Computed values

SrAl2P2 (P63/mmc) by LDA => compression modulus 69 GPa
Pb₂Zr₃O₈ (C2/m), +1.5% isotropic strain within the (010) plane by LDA => calculated band-gap energy 3.19 eV